The reaction F* + H* → HF(g) (recombinative desorption) at the two atoms of one dimer (Si-F and Si-H) on H-terminated Si(001)-2×1 (except at the reaction site) (computational cell spanning 2.36 nm^2) was studied in r2SCAN+rVV10, where its outward dipole moment change Δμ per cell after the reaction step, relative to the surface before it, excluding any gas-phase product equals 0.06 e Å.